α-cristobalite SiO2(101) surface with a coverage of 4.9 F/nm², etch step (*O)SiF3 + ClF3(g) → *OClF2 + SiF4(g) (ClF3 breaking the last Si-O back bond; once the site has reacted with 2 HF), 1.63 nm² surface cell
functional: RPBE//r2SCAN+rVV10
remark: not checked against measurements
E_ads = E(surface + reactant) − E(surface) − E(reactant): 0.16 eV
ΔEr for the most favorable site identified (isolated reactants → isolated products): -0.57 eV

(110) surface of silicon with every outermost atom terminated by a single hydrogen atom, etch step H2O2(g) → H2O (near the surface, with no covalent bond to it) + O (on the site's own Si and its neighbour Si), with the surface's Si-Si parted (the first reaction of H2O2 near the Si-Si back bond of (*Si)(*SiH)2SiF), 1.25 nm² surface cell
functional: HSE06-D3(BJ)//r2SCAN+rVV10
remark: not checked against measurements
E_ads = E(surface + reactant) − E(surface) − E(reactant): -0.23 eV
reaction energy from separated reactants to product: -4.96 eV

Ge(110), with one H on each top Ge atom, etch step Cl2(g) → Cl (on a further Ge) + Cl (on the site's own Ge and its neighbour Ge), with the surface's Ge-Ge and Ge-Ge (the named bond) parted (the first reaction of Cl2 near the Ge-Ge chain bond of (*Ge)(*GeH)2GeCl), 1.36 nm² cell
functional: RPBE//r2SCAN+rVV10
remark: not checked against measurements
E_ads = E(surface + reactant) − E(surface) − E(reactant): 0.09 eV
reaction energy from separated reactants to product: -0.14 eV